silicon (Cm, no. 8) by DFT (r2SCAN) → elastic constant C$_{46}$ 1.2 GPa